DFT results

ZnO (F-43m), Cd substituting for Zn, 1 in 16 by r²SCAN+rVV10 -> ΔE_sub 1.1 eV
Hf2ZnC (P63/mmc, hexagonal), Si at the C position, sublattice concentration 1/8 by PBEsol -> ΔE_sub 3.0 eV
Rb3MgH5 (I4/mcm, tetragonal), Sb at the Mg position, sublattice concentration 1/4 by SevenNet-l3i5+D3(BJ) (machine-learned potential) -> ΔE_sub 1.1 eV
In5GaAs2Sb4 (Cm, monoclinic), Ti at the In position (site 2 of 5), sublattice concentration 1/15 by r²SCAN -> ΔE_sub 0.4 eV
B5P2As2Sb (Imm2), Ga substituting for B (next to 2 As and 2 Sb), 1 in 25 by vdW-DF3-opt1 (remark: doubtful: it includes the strain energy of another functional's geometry) -> ΔE_sub 1.2 eV
rock-salt lead telluride, Ti at the Pb position, sublattice concentration 1/16 by MACE-MPA-0 (machine-learned potential) -> ΔE_sub 0.2 eV
MAX-phase niobium gallium carbide, As at the Ga position, sublattice concentration 1/8 by LDA (remark: doubtful: it includes the strain energy of another functional's geometry) -> ΔE_sub -0.1 eV
1T-hafnium ditelluride (P-3m1, trigonal), Sb at the Te position, sublattice concentration 1/18 by r²SCAN+D3(BJ) -> ΔE_sub 1.5 eV
Sc4ZrN4 (I4/m, tetragonal), Bi at the Sc position, sublattice concentration 1/16 by PBEsol -> ΔE_sub 6.3 eV
LaTiAlGe2 (I-4m2, tetragonal), Mo at the Ti position, sublattice concentration 1/5 by r²SCAN+D3(BJ)-ATM (remark: doubtful: it includes the strain energy of another functional's geometry) -> ΔE_sub 1.3 eV
Hf4Ti2Al3C3 (C2/c, monoclinic), N at the C position (site 2 of 2), sublattice concentration 1/6 by r²SCAN+SOC (remark: doubtful: it includes the strain energy of another functional's geometry) -> ΔE_sub -1.8 eV
La3GaO (Pm-3m, cubic), Cl at the O position, sublattice concentration 1/8 by MACE-MPA-0 (machine-learned potential) -> ΔE_sub 4.6 eV
V2GaC MAX phase, Au at the Ga position, sublattice concentration 1/8 by r²SCAN -> ΔE_sub 0.5 eV
bcc vanadium, substitutional Zn atom, sublattice concentration 1/32 by r²SCAN+D3(BJ)-ATM -> ΔE_sub 0.0 eV
RaS2 (C2/c, monoclinic), As at the S position, sublattice concentration 1/16 by HSE06 -> ΔE_sub 1.8 eV
AlBN2 (P3m1, trigonal), Si at the B position, sublattice concentration 1/9 by MACE-MPA-0+D3(BJ) (machine-learned potential) -> ΔE_sub -0.5 eV
BaMnNiP2 (I-4m2, tetragonal), Cr at the Mn position, sublattice concentration 1/5 by SOGGA (remark: doubtful: it includes the strain energy of another functional's geometry) -> ΔE_sub 0.2 eV
Pt8In2P (Cmmm, orthorhombic), Sn at the In position, sublattice concentration 1/6 by vdW-DF2 (remark: doubtful: it includes the strain energy of another functional's geometry) -> ΔE_sub 0.2 eV
hcp iron (P63/mmc, hexagonal), substitutional Nb atom, sublattice concentration 1/36 by SevenNet-l3i5 (machine-learned potential) (remark: doubtful: it relaxed to a cell whose proportions differ from the given one's by over 8%) -> ΔE_sub -0.2 eV
Mn2Ge (P63/mmc), Ni substituting for Ge, 1 in 12 by r²SCAN -> ΔE_sub 0.2 eV
wurtzite-stannite Cu2CdSiS4, Sb at the Si position, sublattice concentration 1/4 by SevenNet-l3i5 (machine-learned potential) -> ΔE_sub 2.0 eV
CaCuSb (P63/mmc), Te substituting for Sb, 1 in 8 by PET-MAD-S 1.6 (machine-learned potential) -> ΔE_sub -0.4 eV
MgYAu2Zn2 (P-3m1, trigonal), Cd at the Zn position, sublattice concentration 1/12 by HSE06 -> ΔE_sub 0.3 eV
Nb3Ni5Sb5 (C2, monoclinic), Ti at the Nb position (site 1 of 2), sublattice concentration 1/6 by MACE-MPA-0 (machine-learned potential) -> ΔE_sub -1.1 eV
Ga2AlAsSe3 (Cm), Hg substituting for Al, 1 in 6 by PBEsol -> ΔE_sub 1.7 eV
Sc3Pd2Zn7 (C2/m, monoclinic), Pt at the Pd position, sublattice concentration 1/6 by N12 (remark: doubtful: it includes the strain energy of another functional's geometry) -> ΔE_sub -0.3 eV
Ta2Si (ditantalum silicide) (I4/mcm, tetragonal), Zn at the Si position, sublattice concentration 1/8 by PET-OMat-S (machine-learned potential) -> ΔE_sub 1.7 eV
ordered Sc0.6Al0.4N (R-3m, rhombohedral), O at the N position (site 3 of 3), sublattice concentration 1/20 by PBEsol -> ΔE_sub -2.8 eV
SnTi3O7 (P21/m, monoclinic), Bi at the Sn position, sublattice concentration 1/4 by HSE06 (remark: doubtful: it includes the strain energy of another functional's geometry) -> ΔE_sub 1.2 eV
Ti3AlC2 (P63/mmc), Pb substituting for Ti (6-fold site), 1 in 24 by r²SCAN -> ΔE_sub 8.8 eV
Zr6PtPd (Pm-3), Na substituting for Zr, 1 in 24 by OFR2 (remark: doubtful: it includes the strain energy of another functional's geometry) -> ΔE_sub 2.2 eV
Ti2MnSe6 (C2/m, monoclinic), vanadium at the Ti position, sublattice concentration 1/6 by PET-OMat-S (machine-learned potential) (remark: doubtful: it includes the strain energy of another functional's geometry) -> ΔE_sub 1.3 eV